First-principles data

Within DD-PBE0 + transition-state theory with r2SCAN prefactors, hydrogen interstitial (H_i) in a-InGaZnO₄ quenched at a rate of 270 K/ps (mean over samples) (remark: a learned potential made the glass; the activation energy is too high, to judge by measurements) is found to have a log10 of the defect's diffusivity in cm²/s (at 100 °C, Fermi level at the conduction band minimum, with trapping at charge -1) of -21.2, a log10 of the defect's diffusivity in cm²/s (at 200 °C, Fermi level at the conduction band minimum, with trapping at charge -1) of -16.9, a log10 of the defect's diffusivity in cm²/s (at 300 °C, Fermi level at the conduction band minimum, with trapping at charge -1) of -14.1 and a log10 of the defect's diffusivity in cm²/s (at 400 °C, Fermi level at the conduction band minimum, with trapping at charge -1) of -12.2.